formula, system, theory, Ga 4p character of the excess-electron orbital in the fragmented anion [%], Ga 4s character of the excess-electron orbital in the fragmented anion [%], C 2p character of the excess-electron orbital in the fragmented anion [%], H 1s character of the excess-electron orbital in the fragmented anion [%], C 2s character of the excess-electron orbital in the fragmented anion [%], proportion of the fragmented anion's extra-electron orbital not accounted for by shells occupied in the isolated atoms [%]
gaseous GaMe2(NH3), name: amminedimethylgallium, ωB97M-V//ωB97X-D3(BJ), 36, 30, 16, 6, 4, 6